Zr3WOs3Si2 (space group P-62m) | DFT (r2SCAN) | magnetic moment per atom 0.00 μB per atom
RbFeF4 (space group P-6m2) | r2SCAN+U | magnetic moment per atom 0.00 μB per atom
UNpTiO6 (space group Pc) | DFT (r2SCAN) (remark: the magnetic order is undecided) | magnetic moment per atom 0.56 μB per atom
yttrium monobromide (space group No. 129) | r2SCAN+rVV10 | magnetic moment per atom 0.00 μB per atom
Li5AlS4 (space group Pmmn) | DFT (r2SCAN) | magnetic moment per atom 0.00 μB per atom
SbPO2Cl6 (space group No. 12) | r2SCAN+D4 | magnetic moment per atom 0.00 μB per atom
V2FeSe4 (space group No. 12) | DFT (r2SCAN) | magnetic moment per atom 0.00 μB per atom
tungsten oxide tetrafluoride (space group No. 2) | r2SCAN+D4 | magnetic moment per atom 0.00 μB per atom